Computed values

* hydroxyl-terminated bixbyite Y2O3(111) with 3.1 bridging OH groups per square nanometer, surface Y atom (bonded to 5 O, and to O of the adsorbate; 1.5 Å below the adsorbate-free surface's top heavy atom) beside reacted HCOOH (split into CHO2 (on Y) and H (on O)), at a coverage of 0.52/nm²: PBEsol ΔSCF on r²SCAN+rVV10 geometries (remark: its lab check passed, but had no case like this; its calibration, in a metal, may not carry over; other products may be lower; less sure for a transition metal in a compound) Y 3d5/2 core-level binding energy (CLBE, from the surface's pre-adsorption vacuum level, aligned to one measured peak) 160.34 eV